First-principles data

MgVPBr [P4/mmm]; PBE (remark: doubtful); mean density of states in a window of roughly ±0.4 eV centred on EF 0.670 states/eV per atom
Zn2NiH4 [Cmmm]; PBE; mean density of states in a window of roughly ±0.4 eV centred on EF 0.114 states/eV per atom
monoclinic CoNi₃Si₂ [P2₁/m], +3.6% biaxial strain in the (001) plane, other dimensions held; PBE; mean density of states in a window of roughly ±0.4 eV centred on EF 0.568 states/eV per atom
monoclinic WTi₃O₈ [P2/m], +0.75% shear strain between [010] and [001]; vdW-DF-cx (remark: doubtful); mean density of states in a window of roughly ±0.4 eV centred on EF 0.398 states/eV per atom
trigonal Co₂Cu [P3̄m1]; r2SCAN+rVV10; mean density of states in a window of roughly ±0.4 eV centred on EF 0.657 states/eV per atom; degree of spin polarisation around EF -59.25 %; highest spin moment of any atom 1.900 Bohr magnetons
monoclinic HfZrNbN₃ [P2₁/m]; PBEsol; mean density of states in a window of roughly ±0.4 eV centred on EF 0.339 states/eV per atom
AgAlTe2 [Pm]; r²SCAN (remark: doubtful: the average over energy may be far from the value at the Fermi level itself, and can even change the other way); mean density of states in a window of roughly ±0.4 eV centred on EF 0.436 states/eV per atom
hexagonal ordered Ta₀.₅Nb₀.₅N [P6̄]; LAK; mean density of states in a window of roughly ±0.4 eV centred on EF 0.100 states/eV per atom
TiVCo2Si2 [Pmn21]; r²SCAN; mean density of states in a window of roughly ±0.4 eV centred on EF 0.701 states/eV per atom
rhombohedral W₆Cr₇ [R3̄m], +1.5% biaxial strain in the (0001) plane; PBE (remark: doubtful: the average over energy may be far from the value at the Fermi level itself, and can even change the other way); mean density of states in a window of roughly ±0.4 eV centred on EF 1.093 states/eV per atom
trigonal Au₂CuSn₃ [P3̄m1], +1% uniaxial strain along [1-100]; PBEsol; mean density of states in a window of roughly ±0.4 eV centred on EF 0.345 states/eV per atom; energy difference ΔE with respect to the unstrained lattice 0.410 meV per atom; uniaxial stress (tension positive) 0.679 GPa
rock salt HfN; PBEsol; mean density of states in a window of roughly ±0.4 eV centred on EF 0.286 states/eV per atom
trigonal MoSi₂C₃ [P3m1], +0.5% biaxial strain in the (0001) plane; WC; mean density of states in a window of roughly ±0.4 eV centred on EF 0.344 states/eV per atom; energy difference ΔE with respect to the unstrained lattice 0.802 meV per atom; mean in-plane stress σ∥ (positive = tensile) 2.333 GPa
monoclinic ordered Hf₀.₅Zr₀.₅Si [P2₁/c], +3% uniaxial strain along [001]; PBE; mean density of states in a window of roughly ±0.4 eV centred on EF 0.292 states/eV per atom
monoclinic Mo₃ReS₅Se₃ [Pm], -1% uniaxial strain along [010]; GFN1-xTB (tight binding) (remark: doubtful: it relaxed to a cell whose proportions differ from the given one's by over 8%); mean density of states in a window of roughly ±0.4 eV centred on EF 0.241 states/eV per atom; energy difference ΔE with respect to the unstrained lattice 0.606 meV per atom; uniaxial stress (tension positive) -1.102 GPa
orthorhombic MnFe₂Pt₂Ni₇ [Pmmm], +1% uniaxial strain along [001]; PBE; mean density of states in a window of roughly ±0.4 eV centred on EF 0.876 states/eV per atom; degree of spin polarisation around EF -36.58 %; highest spin moment of any atom 3.526 Bohr magnetons; energy difference ΔE with respect to the unstrained lattice 0.600 meV per atom; uniaxial stress (tension positive) 1.541 GPa